{"compound": "reaction Si3H8* → SiH3SiH2* + SiH3* on Si-terminated PtSi(011) (axes b < a < c) precovered with 5.1 F per nm²", "system": "1.58 nm² cell", "method": "r2SCAN+rVV10//rev-vdW-DF2", "remark": "the same calculation in rev-vdW-DF2 missed its lab check on clean surfaces' barriers; the barrier may be too high, as the path starts above the reactants' lowest state; the surface itself rearranges; the layer rearranges into a higher form than its reference, and a lower one may exist", "reverse activation barrier from the separately adsorbed products [eV]": 4.21, "apparent activation barrier, referenced to the gas-phase reactant [eV]": 3.17}